Calculated properties

When Ga2NP [Pmn21, No. 31] is calculated with MACE-MPA-0+D3(BJ) (machine-learned potential), the energy of formation is -0.3 eV/atom.
We ran vdW-DF-C09 on ordered InSe0.5S0.5 [P3m1, No. 156] and found that its hole mass (harmonic mean over directions) is 0.151 m_e.